First-principles data

r2SCAN predicts that vacancy-mediated migration of niobium in wolfram (Pm-3n) (occupying the W lattice site, associated with a missing W atom) (remark: not checked against measurements) has a migration barrier (along [100]) of 3.29 eV, a upper bound on the migration barrier (in all three dimensions) of 3.49 eV, a top of the highest hop in which the guest moves (above the lowest guest-vacancy pair) of 0.97 eV and a solute-vacancy binding energy (positive if they attract) of 0.17 eV.

HSE06 gives a complex of sulfur replacing oxygen and a silicon monovacancy (S_O–V_Si) in alpha-quartz silicon dioxide (charge -1, spin 1/2, about C1 symmetry, nucleus: O with 1 S at 1.63 Å and 1 Si at 1.65 Å, 1.63 Å from the atom with the most spin) (remark: this charge is never the stable one) a principal ¹⁷O hyperfine value (smallest in size) of 8.00 MHz, a principal ¹⁷O hyperfine value (middle in size) of 10.1 MHz, a principal ¹⁷O hyperfine value (largest in size) of -29.8 MHz and a core-polarization part of the isotropic ¹⁷O hyperfine coupling of 9.30 MHz.

HISS gives iridium replacing silicon (Ir_Si) in zinc-blende SiGe (ordered compound, not a random alloy, M_tot(q = 0) = 1 μB, M_tot(q = -1) = 0 μB) (remark: the same atoms are lower as another defect; the spin is unsure; from an extrapolated curve; such barriers missed their lab check, and real ones can be far lower) a classical capture barrier from the configuration-coordinate curves (electron capture at charge 0) of 0.04 eV and a classical capture barrier from the configuration-coordinate curves (hole capture at charge -1) of 0.89 eV.

LDA on rescaled PBEsol geometries predicts that the A step (close-packed, with a square microfacet) on the (111) surface of nickel (Fm-3m) (1 ML high, unreconstructed) (remark: not checked against measurements; fitted to a few narrow terraces) has a step-step repulsion coefficient A (in an energy per length of A/w² for terraces of width w) of 93 meV Å.

rev-vdW-DF2 gives the band of the O-H stretch of hydrogen-bonded OH bonded to Ga and In (one mode per cell) at the reacting site before the step O-H* + O-AlMe2* → (O)2AlMe* + CH4 (earlier: AlMe3 monomer binds at O-H and loses Me as CH4) on amorphous InGaZnO4 with 6.9 OH/nm² (supercell cross-section 1.2 nm²) (remark: one small patch, and a learned potential made the glass) a mean length of the stretching bonds of 0.992 Å.

HISS gives germanium replacing aluminum (Ge_Al) in α-aluminium oxide (spin-polarized, total moment 0 μB at charge state +1 and 1 μB at charge state 0) (remark: one charge is never the lowest (negative U); such values missed their lab check) a vertical emission energy if radiative (electron capture at charge +1) of 0.39 eV, a vertical photoionization energy (electron release from charge 0) of 4.89 eV, a vertical emission energy if radiative (hole capture at charge 0) of 4.55 eV and a vertical photoionization energy (hole release from charge +1) of 9.06 eV.

r²SCAN on HSE06 geometries gives vanadium replacing gallium in beta-gallia (C2/m) (charge 0, spin 1, on the Ga site with 6 O at a mean 2.00 Å, about Cs symmetry) a net spin on all the Ga atoms of 0.04 electrons, a net spin on all the O atoms of 0.12 electrons and a net spin on all the V atoms of 1.84 electrons.

r²SCAN+rVV10 on r²SCAN geometries predicts that cleavage through a sheet of Mn on Cu sites in the (100) plane of copper (Fm-3m) (3.92 Mn atoms/nm² (1 per 4 primitive surface cells), charge-neutral supercell, cleaved between atomic layers 1.79 Å apart) (remark: not checked against measurements) has a change in the rigid work of separation per Mn atom (from the pure crystal's) of -0.06 eV, a peak traction (in rigid separation, estimated at r2SCAN's peak opening) of 24.7 GPa and a relative change in the peak traction (from the pure crystal's, estimated at r2SCAN's peak opening) of -2.4 %.